Simulation summary

Within r2SCAN meta-GGA, Sn₂Ni₂VY (Pmn2₁) is found to have an effective mass of holes in the b direction of 0.90 m₀, a hole effective mass along c of 1.6 m₀ and a hole mass along the a-axis of 4.8 m₀.

Sr2BN2F (Pnma) was studied in r2SCAN + spin-orbit coupling, where its electronic band gap at the r2SCAN+SOC level equals 3.05 eV.

Within r2SCAN meta-GGA, SnGa₂Ag₉ (P4/mmm) is found to have an interband ε_2 at 0.5 eV of 86, an interband ε_2 at 0.75 eV of 34, an interband ε_2 at 1 eV of 37, an interband ε_2 at 1.25 eV of 24, an interband ε_2 at 1.5 eV of 12 and an interband ε_2 at 2 eV of 4.3.

PuAuK₂O₆ (I4/mmm) was studied in HSE06 hybrid DFT, where its theoretical energy gap equals 1.9 eV.

Cu8O7 (Cm) was studied in r2SCAN meta-GGA, where its spin polarization at the Fermi level equals -100 %.

RbAlN₄H₈ (P4/n) was studied in r2SCAN+rVV10, where its m_e* (∥ ab) equals 0.42 m₀ and its m_e* along c equals 0.45 m₀.

TiMg₂SiN₄ (Pmn2₁) was studied in r2SCAN meta-GGA, where its conduction-band effective mass equals 1.50 m₀.

Within r2SCAN meta-GGA, Ta2V4Ga3C3 (C2/c) is found to have a Ta 5d PDOS per atom integrated over occupied states of 3.9, a Ta 5d-band center vs. E_F (occupied states) of -3.61 eV, a V 3d PDOS per atom integrated over occupied states of 3.9, a V 3d-band center vs. E_F (occupied states) of -2.66 eV, a Ga 4s PDOS per atom integrated over occupied states of 1.1 and a Ga 4s-band center vs. E_F (occupied states) of -6.92 eV.

Within r2SCAN meta-GGA, InAg₂Mg₈ (C2/m) is found to have a mean Mg Bader volume of 10.6 Å3, a mean Ag Bader volume of 51.3 Å3 and a mean In Bader volume of 53.7 Å3.

Within r2SCAN shifted to the HSE06 gap, HgLi₄As₂ (R3̄m) is found to have an ordinary refractive index at 589 nm of 2.44 and an index of refraction along c at a wavelength of 589 nm of 4.07.

GaY₂Te (Cmcm) was studied in r2SCAN+rVV10, where its Y 4d projected DOS at the Fermi level (states/eV per Y atom) equals 0.95, its Ga 4s projected DOS at the Fermi level (states/eV per Ga atom) equals 0.018, its Ga 4p projected DOS at the Fermi level (states/eV per Ga atom) equals 0.25, its Te 5s projected DOS at the Fermi level (states/eV per Te atom) equals 0.006 and its Te 5p projected DOS at the Fermi level (states/eV per Te atom) equals 0.085.

V₁₁Ti₂ (R3̄m) was studied in r2SCAN meta-GGA, where its electric field gradient V_zz at Ti equals -2.71 ×10²¹ V/m², its electric field gradient asymmetry η at the titanium nucleus equals 0.00, its absolute value of the nuclear quadrupole coupling constant of titanium equals 16.2 MHz and its highest NQR transition frequency for Ti equals 3.47 MHz.